Within r2SCAN, the (211) surface of Zr2VSi2 in P4/mbm is found to have a work function of 3.9 eV.

GaCr2RhO6 in R3 was studied in HSE06, where its formation energy equals -1.9 eV per atom.

A (11$\bar{1}$)-oriented surface of Er$_2$Pt$_9$Ga$_3$ in C2/c, no. 15 was studied in r2SCAN, where its surface energy equals 1.7 J/m².

Ba$_4$Sr$_4$Y$_4$Al$_3$SiO$_{17}$N$_2$F in Cm, no. 8 was studied in r2SCAN, where its bulk modulus equals 113 GPa.